Simulation summary

crystal & space group & case & theory & surface energy per unit area [J/m2] \\
\hline
titanium copper nitride Ti4CuN2 & Cmcm & (130) surface & DFT (r2SCAN) & 1.94 \\
Nb-Mn-Co compound Nb2Mn3Co & P6_3/mmc & (0001) surface & DFT (r2SCAN) & 2.57 \\